Q: What does r2SCAN+rVV10 give for P4/mmm FePt(001) on Pnma MoO3(100) (remark: this method failed a lab check: work of separation)?
A: The ideal work of separation (W_sep) is 2.05 J m-2.

Task: estimate the r2SCAN with HSE06 band edges result for Mo3Si on Si(100), with Li segregated at the interface (remark: this method failed its lab check).
Answer: Schottky barrier Φn 0.51 eV and Schottky barrier Φp 0.61 eV

Q: What does r2SCAN+rVV10 give for tetragonal BaWO4(001) covered by tetragonal Sr4P2O(001)?
A: The ideal work of separation (W_sep) is 0.63 J m-2, the shortest distance across the interface is 2.51 angstrom and the interface dipole (ID) is -0.01 eV.

Q: What does r2SCAN+rVV10 with HSE06 band edges give for Pm-3m SrZrO3(110) on P63/mmc CaIn2P2(10-10)?
A: The valence band discontinuity ΔEv (positive if higher in the film) is -4.37 eV and the conduction band discontinuity ΔEc (positive if higher in the film) is -0.66 eV.

Q: What does r2SCAN+rVV10 give for cubic AlAs(110) covered by tetragonal TaTe4(100)?
A: The shortest distance across the interface is 2.66 angstrom and the interface dipole (ID) is 0.26 eV.

Q: What does r2SCAN+rVV10 with HSE06 band edges give for orthorhombic YF3(101) on an orthorhombic Ag2BaSnSe4(001) substrate?
A: The valence band discontinuity ΔEv (positive if higher in the film) is -6.62 eV and the conduction band discontinuity ΔEc (positive if higher in the film) is 2.83 eV.

Task: estimate the r2SCAN result for Au3Be on amorphous Al2O3 (remark: a learned potential made the glass; this method failed a lab check: effective work function on HfO₂).
Answer: gate electrode EWF 4.330 eV

Q: What does r2SCAN+rVV10 with HSE06 band edges give for P63/mmc Cr2AlC(0001) on Pnma BaBr2(001) (remark: this method failed a lab check: a barrier's change between two metals on one substrate)?
A: The Schottky barrier Φn is 1.22 eV and the Schottky barrier Φp is 3.97 eV.